Simulation summary

## 4H-SiC (P63mc), Cl on C's site next to Ti on Si's site, 4H polytype, charge -1, spin 1, on the quasi-cubic site of C and the quasi-cubic site of Si, about Cs symmetry, nucleus: Si with 4 C at 1.81 to 1.91 Å, 3.17 Å from the atom with the most spin, mean of 4 alike
HSE06 results
remark: the isotropic part lacks core polarization
²⁹Si isotropic hyperfine coupling constant: -8.72 MHz
²⁹Si anisotropic hyperfine parameter b (with A∥ = a + 2b): -0.57 MHz

## bare Ni(111), ordered monolayer of the phosphonic acid C12H27O3P (R-PO(OH)2 → RPO3H* + ½ H2, R = dodecyl)
BEEF-vdW on rev-vdW-DF2 geometries results
remark: not checked against measurements; a small difference, which magnifies errors
ΔE per added molecule (3.21 → 3.85 molecules/nm², ΔE < 0 favorable): -0.9 eV
ΔE per added molecule (3.85 → 4.81 molecules/nm², ΔE < 0 favorable): -2.8 eV

## unsupported (100) nanosheet comprising 6 cationic layers of antipolar Pbca-Hf$_{0.5}$Zr$_{0.5}$O$_{2}$, indexed on a 10.0 × 5.2 × 5.1 Å cell, Hf and Zr in alternate planes, at +1.5% biaxial strain, bare
one-shot HSE06 on r²SCAN+rVV10 orbitals and geometries results
remark: not checked against measurements; it may have no barrier to the lower form; only metastable
surface energy per unit area (mean of both faces, relative to the equally strained crystal): 1.75 J m-2
energy with respect to strain-free monoclinic bulk (P21/c): 575.0 meV per cation

## Cu (Fm-3m), randomly placed Zr atoms on Cu sites, 2.9 per 100 lattice sites
r²SCAN on PBEsol geometries results
Fermi-level DOS per atom: 0.32 states/(eV atom)

## amorphous In-Ga-Zn oxide (In:Ga:Zn = 10:1:1), In atom (bonded to 6 O at 2.13 to 2.27 Å), defect-free, quenched sample 6
r²SCAN with semicore states results
remark: such values missed their lab check, which had only other elements; a learned potential made the glass
C_Q(¹¹⁵In): -152 MHz

## HfO$_{2}$ in the tetragonal P42/nmc structure with Sc replacing 12.5% of the cations, charge-balanced by vacancies on 3.12% of the O sites, clamped to the polar phase's (001) plane at 0% biaxial strain, in its own lowest orientation, one quasi-random Hf28Sc4O62 cell
r²SCAN+rVV10 results
remark: the tetragonal cell is distorted, and is tetragonal only on average
density (ρ): 9.676 g/cm3
effective polar phonon frequency: 250 cm-1

## α-SiO$_{2}$ (cristobalite) (101) functionalized with 4.9 NH$_{2}$ groups per nm², etch step (*O)3SiF + HF(g) + HF(g) → (*O)2SiF2 + *OH + HF(g) (HF breaking the Si-O back bond, with a second HF as the proton's relay), 1.63 nm² cell
transition-state theory on HSE06-D3(BJ)//r²SCAN+rVV10 results
remark: r2SCAN+rVV10 missed its lab check on barriers; the products lie above the transition state; the surface is metastable, as it has a lower form
log10 of the rate constant in s⁻¹ for reaction from the adsorbed state at 25 °C: -13.2
log10 of the rate constant in s⁻¹ for reaction from the adsorbed state at 250 °C: -2.5
log10 of the rate constant in s⁻¹ for reaction from the adsorbed state at 600 °C: 3.2

## a single Al adatom on TiN(111), with a full layer of F in the places of the next N
rev-vdW-DF2 results
remark: the same calculation in r2SCAN+rVV10 missed its lab check on barriers; the adatom is metastable, as it's lower once it enters or rearranges the surface; an idealized termination
surface migration energy by the hopping mechanism, easiest direction: 0.053 eV

## V_N–2F complex near the Al$_{2}$SiO$_{5}$/GaN(0001) interface, 1.5 Å into the GaN from interface 1, the Ga face, (0001), of GaN against Al2SiO5
r2SCAN results
remark: one site in one model; the defect moves or rebonds away from this site; not checked against measurements
binding energy (positive if bound) relative to 2 separate atoms of interstitial F 5.1 Å into the GaN (Fermi level at the CBM of GaN): 5.04 eV

## rupture of the Si-N bond of Si(NHSiH$_{3}$)F$_{2}$-NHSiH$_{3}$ (cluster model of silicon nitride) in aqueous solution by the anion HO$_{2}$⁻ with its O-O bond kept, 3 further explicit waters, etchant at 1 mol/L, associative path
ωB97M-V/SMD//B3LYP-D4 results
remark: this method missed its lab check
E$_{el}$(reactant complex) − E$_{el}$(separated reactants): -32.3 kJ/mol
electronic energy of the first saddle point (Si–O bond formation) measured from the separated reactants: -25.5 kJ/mol
first-intermediate (adduct) electronic energy relative to the free reactants: -106.4 kJ/mol
electronic energy change from the isolated reactants to transition state 2 (hydrogen transfer): -54.5 kJ/mol
E$_{el}$(INT2, adduct) − E$_{el}$(separated reactants): -62.5 kJ/mol
electronic energy ΔE of the third TS (rupture of the Si–N bond) measured from the isolated reactants: -38.7 kJ/mol

## diamond cubic elemental silicon (Fd-3m), sodium interstitial defect paired with substitutional platinum, charge 0, spin 1/2, about C1 symmetry, nucleus: Si with 4 Si at 2.33 to 2.36 Å, 3.96 Å from the atom with the most spin
r²SCAN on HSE06 geometries results
remark: the ground state is unsure; the isotropic part lacks core polarization
²⁹Si isotropic hyperfine coupling constant: -22.5 MHz
²⁹Si anisotropic hyperfine parameter b (with A∥ = a + 2b): -3.53 MHz

## MFM capacitor at V = 0 (film: Pca21 Hf$_{0.5}$Zr$_{0.5}$O$_{2}$ (001), both electrodes: W (110)), 8 cation planes thick, ordered alloy, bcc W strained to fit the film, abrupt single-domain model, polarization counted from cubic fluorite, polarized from bottom to top, with one added O atom between cation planes 4 and 5 from the bottom, one per 79 Å², neutral cell
PBEsol on r²SCAN+rVV10 geometries results
remark: not checked against measurements
formation energy of the inserted oxygen atom relative to O$_{2}$ at 0 K, uncorrected: 1.29 eV

## clean InP(110) surface, recoil ejection of In from the surface, kick along the outward normal to the In atom, which has 3 In-P bonds to the surface and lies 0.64 Å below the highest atom, 1.47 nm² cell at 0 K, one trajectory after a recoil of 6.812 eV
r²SCAN molecular dynamics results
outward normal displacement of In at t = 139.29 fs: 3.54 Å
outward normal displacement of In at t = 168.51 fs: 4.07 Å
outward normal displacement of In at t = 197.73 fs: 4.52 Å
outward normal displacement of In at t = 235.29 fs: 5.03 Å

## Si0.5Ge0.5(100)-(2×1), with one H on each dimer atom, etch step (*Ge)GeH3 + *Ge-H → *Ge + *Ge + GeH4(g) (GeH4 leaving, with a neighbour's H; once the site has reacted with 2 H2), 1.22 nm² cell
r²SCAN+rVV10 results
remark: its k-points omit Γ, so the gap may be too wide; one random arrangement of the alloy
E$_{HOMO}$ (slab, before reaction, vs. vacuum): -5.10 eV
E$_{LUMO}$ − E$_{vac}$ of the slab before reaction: -3.30 eV

## Zr on Nb's site in amorphous Ni60Nb40, mean over sites
RPBE on r²SCAN geometries results
remark: not checked against measurements; a learned potential made the glass; only 2 sites gave a value; sites were chosen for an easy hop of the host's atom
binding energy of the solute–V_Nb pair at neighbouring sites (positive = bound): 0.15 eV
vacancy exchange barrier with a neighboring Nb vacancy: 0.41 eV

## V_O near the Al$_{2}$O$_{3}$/Si(001) interface, 2.3 Å into the amorphous Al2O3 from interface 2, the lower (001) face of Si against Al2O3, at a site bonded to 3 Al
r2SCAN results
remark: one site in one model; one charge is only metastable; the glass itself may hold the carrier; includes a wider rearrangement of the stack; not converged with the cell's size; a lower structure may be missing; the same calculation in HSE06 missed its lab check
(+2/+1) charge transition level above the Si VBM: 0.92 eV

## As$_{2}$Se$_{3}$ in non-crystalline form, one N2 molecule, at one cell's bottleneck, centred 2.19 Å from the nearest atom of the undisturbed glass, closest contact N to As 2.99 Å, at the transition state
r²SCAN+rVV10 results
remark: a learned potential made the glass; what the saddle joins is unconfirmed; the barrier is only a lower bound for its path
highest harmonic eigenfrequency of the guest with the glass immobilised: 2450 cm-1
2nd largest harmonic wavenumber of the guest species with the host immobilized: 190 cm-1
harmonic vibrational frequency of the guest's 3rd highest mode with the glass atoms frozen: 160 cm-1
harmonic wavenumber ν̃ of the 4th highest guest mode in a rigid glass matrix: 140 cm-1
harmonic wavenumber ν̃ of the 5th highest guest mode in a rigid glass matrix: 120 cm-1

## thermal ALD of ZrAl3 on Al-terminated D023-ZrAl3(110) from Zr(CH3O)(MeCp)2(CH3), then AlH3(N(CH3)3), doses: 10 Pa for 2 s then 100 Pa for 10 s, with 5 s purges
a mean-field microkinetic model on rev-vdW-DF2 (worse than guessing on published processes) results
remark: this model missed its lab check; the model has no sink for the precursor's carbon, so any that stays limits growth; the cycles deposit an excess of the co-reactant's metal, with solid Al2O3 favoured; the co-reactant alone keeps depositing its own metal
net Al GPC at 400 °C: 1.1e+07 atoms/nm²
net Zr GPC at 400 °C: 0.00 atoms/nm²

## an extra Nb atom in hydrogenated amorphous silicon carbonitride (SiCN:H) with 39% H, mean over cells' lowest sites
r²SCAN+rVV10 on r²SCAN geometries results
remark: not checked against measurements; the glass is a bond-switching model; inside a band
(+3/+2) defect level above the top of the valence band: -0.59 eV

## a free-standing (010) film of 6 cation layers cut from polar orthorhombic (Pca21) HfO2, polar axis c, with 4 H2O taken up on each face per 26 Å² cell
one-shot HSE06 on r²SCAN+rVV10 orbitals and geometries results
remark: the same calculation in r2SCAN+rVV10 missed its lab check; the bare film is only metastable
energy of adsorption on the initially bare film, per H$_{2}$O (negative when energetically favoured): -1.067 eV

## Rh(acac)3 + O → Rh(acac)2 + CH$_{3}$C(O)$_{2}$CHC(CH$_{3}$)O, all adsorbed on Rh(100), acac: acetylacetonate
optB88-vdW//rev-vdW-DF2 results
remark: the same calculation in rev-vdW-DF2 missed its lab check; the path may rise further; only an estimate, as no saddle converged
E$_{TS}$ − E$_{IS}$, with the reactants adsorbed separately as the initial state: 0.81 eV

## structurally amorphous Ti$_{48}$Al$_{12}$N$_{40}$, melt-quenched
PBEsol results
remark: a learned potential made the glass
typical spacing between each aluminum atom and the closest other aluminum atom: 2.67 Å
characteristic distance from Al to its nearest N neighbour: 1.98 Å
characteristic distance from Al to its nearest Ti neighbour: 2.67 Å
typical spacing between each nitrogen atom and the closest other nitrogen atom: 2.71 Å
characteristic distance from N to its nearest Ti neighbour: 1.98 Å
typical spacing between each titanium atom and the closest other titanium atom: 2.74 Å

## N3≡Si• + SH near the polar-face Si$_{3}$N$_{4}$/GaN interface, 5.1 Å into the amorphous Si3N4 from interface 2, the N face, (000-1), of GaN against Si3N4
r2SCAN results
remark: one site in one model; a lower structure may be missing; the passivant also bonds to other atoms; its rebonding leaves an atom further out short of a bond; its depth differs with its charge; the same calculation in HSE06 missed its lab check
(+2/0) charge transition level above the VBM of GaN: 1.28 eV

## the reaction Mo(C6H6)2(g) + 8 SiHCl3(g) → MoSi2(s) + 2 C6H6(g) + 6 SiCl4(g) + 4 H2(g)
optB88-vdW//rev-vdW-DF2 results
remark: this method missed its lab check, putting depositions too far uphill
electronic energy change of the reaction, ΔE: -2.53 eV
ΔG at 200 °C with each gas at 1 bar: -3.82 eV
ΔG at 300 °C with each gas at 1 bar: -4.05 eV
ΔG at 400 °C with each gas at 1 bar: -4.29 eV